{"formula": "Al2As3In", "sg": "P3m1, #156", "xc": "PBEsol", "mean electron mass [electron masses]": 0.07}
{"formula": "Mg2CdZn3O6", "sg": "Pmmm", "xc": "PBEsol", "calculated smallest direct gap [eV]": 1.246}
{"formula": "NbCrCN", "sg": "P3m1", "case": "+3% biaxial strain in the (11-20) plane", "xc": "PBEsol", "density of states within about 0.2 eV of the Fermi level [states/eV per atom]": 0.182, "energy relative to the unstrained cell [meV/atom]": 35.99, "mean in-plane stress, positive in tension [GPa]": 19.85}
{"formula": "HfN6Ru2Zr3", "sg": "P-3m1, #164", "xc": "PBE", "density of states within about 0.4 eV of the Fermi level [states/eV per atom]": 0.444}
{"formula": "half-Heusler LiCdP", "sg": "F-43m", "xc": "PET-OMat-S (machine-learned potential)", "volume [Å³ per atom]": 19}
{"formula": "N3Ta5W", "sg": "Cm, #8", "case": "(100) plane strained biaxially by -2%", "xc": "r2SCAN", "longest distance from N to its first shell of neighbours [Å]": 2.161, "strain normal to the (100) plane [%]": 1.679}
{"formula": "Ga3AlN4", "sg": "Pm", "case": "-2.25% biaxial strain in the (001) plane, other dimensions held", "xc": "r2SCAN", "calculated band gap [eV]": 3.2, "observed": "Al0.25Ga0.75N (alloy, amorphous): optical gap = 4.1 eV (film, from transmission cutoff near 300 nm, UV-visible transmission)"}
{"formula": "CoFeNiPt", "sg": "Pmmm, #47", "xc": "PET-OMat-S (machine-learned potential)", "shear modulus (Hill average) [GPa]": 96.25, "Young's modulus (Hill average) [GPa]": 244.7, "Poisson's ratio (Hill average)": 0.271, "longitudinal speed of sound in a polycrystal [km/s]": 4.983, "transverse speed of sound in a polycrystal [km/s]": 2.792, "elastic Debye temperature [K]": 399.8}